TiN(111), with a full layer of O in the places of the next N, and H on one O in three, reaction O-H* + HfCp(OMe)3 → O-Hf(C5H5)(OMe)2* + MeOH (with further changes of bonds; HfCp(OMe)3 = (cyclopentadienyl)trimethoxohafnium), 0.93 nm² cell
functional: RPBE//r2SCAN+rVV10
remark: not checked against measurements; other bonds change too
ΔE_rxn (separated reactants → separated products): 0.25 eV
energy required to desorb the gaseous product: -0.34 eV

dissociative attachment process e + CH2I2 → H⁻ + CHI2 in the gas phase
functional: B2GP-PLYP-D3(BJ)//ωB97X-D3(BJ)
remark: not checked against measurements
0 K thermochemical threshold energy: 3.51 eV

gas-phase dissociative ionization e⁻ + P(OMe)2 → P(OMe) + OCH3⁺ (rearranged) + 2 e⁻
functional: CCSD(T)//ωB97X-D3(BJ)
remark: not checked against measurements
0 K thermochemical threshold energy: 10.74 eV

IrI2 on the mixed aluminum/iridium-terminated IrAl (110) surface
functional: rev-vdW-DF2
remark: this method missed its lab check
formation energy referenced to solid Ir and gas-phase HI and H2: -2.51 eV

(211) twin plane boundary in C11b-phase WSi2
functional: LAK + Landauer transport
remark: the same calculation in r2SCAN missed its lab check on pure metals' clean boundaries; sensitive to the cell, as the crystal has few channels
Sharvin-corrected specific resistance: 10.4 fΩ m²
⟨R⟩, average electron reflection probability: 58.0 %
G/A (Landauer): 0.05581 ×10¹⁵ S/m²

aqueous cleavage of the Si-O bond of Si(OH)3-OSO2OH (a cluster model of SiO2 in sulfuric acid) by OH⁻, microsolvated by 3 extra waters, 1 mol/L etchant, associative route
functional: LC-ωPBE-D3(BJ)/SMD//B3LYP-D4
remark: this method missed its lab check; the change with temperature is unreliable
log₁₀(k_TST/s⁻¹) per bond (80 °C, [etchant] = 1 M): 6.9

clean Si(001) 2×1 surface terminated by two atomic layers of Ge, reaction Si2H6(g) → SiH3* + SiH3* (dissociative adsorption; the two halves go to neighbouring atoms of two dimers in one row) at whichever two nearby dimer atoms give the lowest path (bare Ge and bare Ge), surface supercell of 2.36 nm²
functional: r2SCAN+rVV10
TS bond distance Si-Ge, shorter of the two bonds formed in the reaction: 2.51 angstrom
TS bond distance Si-Ge, longer of the two bonds formed in the reaction: 2.69 angstrom
TS bond length of the Si–Si bond that is cleaved: 2.47 angstrom
lower bound on the imaginary frequency of the transition state: 125 1/cm

bare Ru(0001), reaction CoCp(CO)2 → C7H4CoO2* + H* (by C-H scission; CoCp(CO)2 = dicarbonyl(cyclopentadienyl)cobalt) at a full inhibitor layer of (dimethylamino)trimethylsilane (bound by SiMe3(NMe2) → SiC5H14N* + ½ H2; 1.9 per nm²), 1.57 nm² cell, gas at 10 Pa
functional: transition-state theory on optB88-vdW//r2SCAN+rVV10
remark: not checked against measurements; from a constrained structure, not a true saddle; the inhibitors move aside, over an unknown barrier; the rate leaves out the wait in a deeper state, so may be far too fast; the top may be a constrained point on the way into the layer; with estimated vibrations
activation energy of the reaction from the adsorbed state, from the local Arrhenius slope at 250 °C: 0.92 eV
log10 of the first-order rate constant for reaction of the adsorbed species, in s⁻¹, at 250 °C: 3.1
log10(k_−1/s⁻¹) for the reverse step at 250 °C: -6.2
log10 of the fraction of impinging molecules that react at 250 °C: -10.4

Si(100)-(2×1), with one F on each dimer atom, F atom (bonded to Si of the surface; one of 2 alike) of reacted XeF2 (split into Xe (with no bond to the surface) and 2 × F (on Si)), coverage 0.85 per nm²
functional: r2SCAN+rVV10
remark: other products may be lower
fluorine–silicon bond distance to the surface: 1.58 angstrom
Δz above the uppermost heavy atom of the adsorbate-free surface: -0.1 angstrom

an O vacancy near the interface of amorphous HfO2 on amorphous SiO2, 5.5 Å into the amorphous HfO2 from interface 1, total charge +1, reaction: H in the O vacancy → the vacancy + H on a nearby anion
functional: r2SCAN + transition-state theory with a kT/h prefactor
remark: one path at one site in one model; not checked against measurements
log10(k_forward [s⁻¹]), ZPE included, at 125 °C: -22.5
log10(k_forward [s⁻¹]), ZPE included, at 400 °C: -7.8

pristine Cu(111), Si2Cl6 adsorbed, supercell area of 0.88 nm²
functional: r2SCAN+rVV10
remark: a lower, reacted state exists
change in surface dipole moment per simulation cell upon adsorption (positive when its positive end faces outward): 0.26 e Å
change in work function upon adsorption: -0.52 eV
zero-point energy correction to the adsorption energy: 0.00 eV
entropy of adsorption in the harmonic approximation at 250 °C and 1 bar: -173 J/(mol K)

H_i in a melt-quenched a-InGaZnO4 model, dT/dt = -3 K/ps during the quench, charge +1, H bonded to an O whose neighbours are Zn at 2.05 Å, Zn at 2.08 Å, In at 2.34 Å, next O at 2.37 Å from the H
functional: r2SCAN
remark: a learned potential made the glass; this method's wavenumbers just missed their lab check
harmonic ν(O-H): 3631 1/cm
O–H bond length: 0.973 angstrom
Bader atomic charge of H: 0.58 e

gamma-InSe (R3m), interstitial Mg
functional: HSE06
d_min(Mg–Se), q = +2: 2.76 angstrom

ZB Al0.83Sc0.17N containing 50% gallium (cation basis), cell and ions relaxed to zero stress, single Ga24Al16Sc8N48 SQS cell
functional: r2SCAN+rVV10
mean atomic charge of Ga from Bader analysis: 1.63 e
mean atomic charge of Sc from Bader analysis: 1.88 e
mean atomic charge of Al from Bader analysis: 2.49 e
mean atomic charge of N from Bader analysis: -1.96 e

gaseous InMe3(CO)⁻, doublet, anion of: carbonyltrimethylindium
functional: ωB97X-D3(BJ)
shortest In–C bond length (central atom to ligand): 2.203 angstrom
largest In–C separation between centre and ligand: 2.329 angstrom
smallest ∠(C–In–C): 104 deg
largest carbon–indium–carbon bond angle: 113 deg

elementary step cyclo[C(CCH3)CCHCHCH]* → cyclo[C(CCH2)CCHCHCH]* + H* on the Ni/Si-terminated NiSi(111) surface
functional: r2SCAN+rVV10//rev-vdW-DF2
remark: the same calculation in rev-vdW-DF2 missed its lab check
forward barrier Ea,fwd, referenced to the adsorbed reactant: 0.91 eV